Simulation summary

formula, symmetry, theory, remark, result
B1 ErAs(100)/cubic ZrOS(100) stack, -, r2SCAN+rVV10, this method failed a lab check: work of separation, separation work 1.57 J/m^2
bilayer with WTeS on top of MoSi2N4, -, r2SCAN+rVV10, -, interlayer adhesion energy 19.7 meV/Å^2; interlayer distance d 3.24 Å; potential step due to the interface dipole 0.151 eV
hexagonal Mg(0001)/anti-ThCr2Si2-type La2BiO2(103) stack, -, r2SCAN+rVV10, -, separation work 0.923 J/m^2; shortest nearest-neighbor distance across the interface 2.02 Å; contact potential difference 0.391 eV
Ba2GeTe2Se2, P2_1/m, "HSE06 with spin-orbit coupling where it matters, at 300 K", -, electron density-of-states effective mass (HSE06) 1.48 mₑ